Calculated properties

Ag2CuAsS4 (#82) by r2SCAN → bulk modulus 64 GPa
Gd6WO12 (R-3) by r2SCAN → bulk modulus 150 GPa